First-principles data

* BiSbTeSe2, sheet: DFT-PBE mixing energy relative to isostructural BiSbTe$_3$ and BiSbSe$_3$ sheets 14.84 meV atom⁻¹